{"compound": "wurtzite AlN", "space_group": "P63mc", "system": "As on N's site, charge +1, spin 1/2, about C3v symmetry, nucleus: Al with 4 N at 1.88 to 1.90 Å, 3.61 Å from the atom with the most spin, mean of 6 alike", "method": "HSE06", "²⁷Al quadrupolar coupling constant [MHz]": -1.96, "η": 0.66, "integrated spin magnetization in the atom's Voronoi volume [electrons]": -0.001}
{"compound": "α-Al2O3", "system": "germanium at the aluminum position complexed with hydrogen at an interstitial site (Ge_Al–H_i), charge -1, spin 1/2, about C3 symmetry, nucleus: Al with 6 O at 1.90 to 1.93 Å, 2.99 Å from the atom with the most spin", "method": "HSE06", "²⁷Al quadrupolar coupling constant [MHz]": 1.50, "η": 0.00, "integrated spin magnetization in the atom's Voronoi volume [electrons]": -0.002, "atomic p spin population ρp (PAW sphere) [electrons]": -0.001, "d contribution to the site's PAW-sphere spin magnetisation [electrons]": -0.001}